Calculated properties

crystal, space group, theory, remark, calculated binding energy of the exciton associated with the optical gap [eV]
Ag1 Ga1 Mg2 S4, I-42m, the Wannier-Mott model (on r2SCAN's masses and permittivity), by the Wannier-Mott model, 0.12
Ga1 Mg2 N4 Sb1, Pc, the Wannier-Mott model (on r2SCAN's masses and permittivity), by the Wannier-Mott model, 0.08